Simulation summary

At the hybrid DFT (HSE06) level, an Au dopant on an Al site ($\mathrm{Au_{Al}}$) in wurtzite AlN (charge -1, spin 1/2, about C3v symmetry, nucleus: Al with 4 N at 1.86 to 1.91 Å, 3.11 Å from the atom with the most spin, mean of 3 alike) (remark: the isotropic part lacks core polarization) shows a ²⁷Al principal hyperfine constant A$_{ii}$ (smallest in magnitude) of -11.7 MHz, an intermediate-magnitude principal component of A(²⁷Al) of -12.0 MHz and a ²⁷Al principal hyperfine constant A$_{ii}$ (largest in magnitude) of -13.0 MHz.